Computed values

## wurtzite GaN (space group P63mc), Ge on Ga's site next to Mn on Ga's site, charge 0, spin 5/2, about C1 symmetry, nucleus: Ga with 4 N at 1.90 to 1.96 Å, 3.18 Å from the atom with the most spin
DD-PBE0 on HSE06 geometries results
remark: the isotropic part lacks core polarization
Fermi contact term for ⁶⁹Ga: 9.65 MHz
b(⁶⁹Ga) (axial hf term, A∥ = a + 2b): 0.60 MHz

## the gas-phase reaction Hf(CH3)2Cp2 + Si(OH)(OSiH3)3 → Hf(CH3)2Cp(OH) + Si(OSiH3)3(cyclo[CHCHCHCHCH]), second reactant: a molecular model of a lone silanol; surface modeled: silica
r²SCAN-D4//ωB97X-D3(BJ) results
remark: not checked against measurements
H(products) − H(reactants) at 298 K: 95.6 kJ mol⁻¹

## the reaction NiCp(NO)(g) + SiH4(g) → NiSi(s) + 4/5 CpH(g) + CO(g) + 3/5 H2(g) + NH3(g)
ωB97M(2) with measured sublimation enthalpies and rev-vdW-DF2's formation energy of the solid results
remark: the same calculation in ωB97M-V missed its lab check
reaction enthalpy at 298 K: -2.79 eV

## dissociation of adsorbed N2H4 into 2 adsorbed NH2 on Ru(0001) with 2.9 preadsorbed CH2CHCH2 per nm², 1.02 nm² cell
optB88-vdW//rev-vdW-DF2 results
remark: the same calculation in rev-vdW-DF2 missed its lab check on clean surfaces' barriers
activation barrier relative to the adsorbed reactant: 0.37 eV
reverse reaction barrier with respect to separately adsorbed products: 2.32 eV
change in transition-state energy from the clean surface, with both energies relative to the gas: 0.68 eV